Computed values

compound & case & theory & vacuum-aligned lowest empty level of the slab after reaction and purge of any gaseous product [eV] \\
\hline
(101) surface of α-cristobalite SiO$_{2}$ with 4.9 Q³ silanols per nm² & reaction O-AlEt2* + H → O-AlEt* + C2H6 (ligand's removal by a hydrogen atom; following O-H* + AlEt3 → O-AlEt2* + C2H6; the grafted Al is bonded to one O and one OH of the surface), 1.63 nm² cell & HSE06-D3(BJ)//r2SCAN+rVV10 & -1.97 \\